Simulation summary

- barium tungstate (No. 15), substitutional Mo impurity at the W site (MoW), substituted fraction x = 1/4: LDA calculated widest gap near the Fermi level 4.172 eV, calculated gap between filled and empty levels 4.172 eV
- ScAgGa (Immm), (100) surface, 4.5 Å film: HSE06 (remark: doubtful: it includes the strain energy of another functional's geometry) surface energy 1.23 J/m2
- BaCa2Sn(001) slab (No. 63), 4.5 Å thick film: HSE03+SOC calculated band gap 0.00 eV
- La2Zn3GaGe4 (P-4m2), neutral Ga-on-Ge antisite (site 2 of 3), 30-atom cell, from the pure elements: HSE06 (remark: doubtful: it includes the strain energy of another functional's geometry) defect formation energy -0.28 eV
- Cd3Mg3STe5 (No. 156), substitutional Hg impurity at the Cd site (HgCd) (next to 3 S and 1 Te), substituted fraction x = 1/12: r²SCAN calculated widest gap near the Fermi level 0.774 eV, calculated gap between filled and empty levels 0.774 eV
- HfO8SiSn2 (No. 71): LAK hole mass (harmonic mean over directions) 1.661 m_e
- CaSnSr(110) slab (No. 216), 13.6 Å thick film: SCAN ionization energy 3.34 eV
- NbO3Sr (No. 140), neutral H in an interstitial position (H_i), 30 atoms/cell: r²SCAN largest shift of a host atom 0.695 Å
- Sc3Ru3ZnGa8 (R3m), middle pair: HSE06 (remark: doubtful: it includes the strain energy of another functional's geometry) interaction energy of the pair (negative for attraction) 0.272 eV
- Al2Ge2O7 (No. 227): MACE-MPA-0 (machine-learned potential) shear modulus (Hill average) 82.49 GPa, Young's modulus (Hill average) 219.6 GPa, elastic constant C11 500.3 GPa, elastic constant C12 75.19 GPa, elastic constant C44 38.30 GPa, highest zone-centre vibration of the computed cell 868.5 cm⁻¹
- CoHfInNi (No. 216): r²SCAN density of states within about 0.4 eV of the Fermi level 0.299 states/eV per atom, spin polarisation near the Fermi level 19.78 %, largest spin moment on one atom 1.565 μB
- BBe2H3O5 (No. 1), neutral vacancy on the H sublattice (VH) (site 1 of 3), 33 atoms/cell: HSE06+D3(BJ) calculated widest gap near the Fermi level 4.651 eV, calculated gap between filled and empty levels 2.571 eV, net spin moment of the cell 1 μB, largest spin moment on one atom 0.553 μB
- ZrTa2N (P4/nmm): BEEF-vdW calculated band gap 0.00 eV
- LaMg8Sb6 (No. 148): PBEsol energy of formation -0.48 eV/atom
- Ba6InMg2 (No. 69): r²SCAN+SOC density of states within about 0.4 eV of the Fermi level 0.998 states/eV per atom
- Hf2P5Ti2 (No. 12): r²SCAN density of states within about 0.4 eV of the Fermi level 0.341 states/eV per atom, energy of mixing from Ti4P5 and Hf4P5 in the I4/m structure 21.46 meV/atom